DFT results

1. reaction Ir(MeCp)(cod)* → Ir(cyclo[C(CH2)CHCHCHCH])(cod)* + H* on Ir(100), cod: 1,5-cyclooctadiene: rev-vdW-DF2 (remark: this method puts whole depositions too far uphill; an adsorbate's ring lies on the surface, and has nearly left its metal) reaction energy with each species adsorbed separately -3.54 eV
2. reaction Ni(iPr-dad)2* → Ni(iPr-dad)* + iPr-dad* on Al-terminated NiAl(100), iPr-dad: 1,4-diisopropyl-1,4-diazabutadiene: RPBE//rev-vdW-DF2 (remark: this method puts whole depositions too far uphill) reaction energy with each species adsorbed separately -4.47 eV